Computed values

Task: estimate the DFT-LDA result for a slab cut parallel to the (001) plane of strontium monogermanide (around 10 Å in thickness).
Answer: work function 3.24 eV

Task: estimate the vdW-DF3-opt1 result for the (001) face of Sn3AsTe2 [C2/m, #12] (t_film = 13.1 Å).
Answer: work function 4.81 eV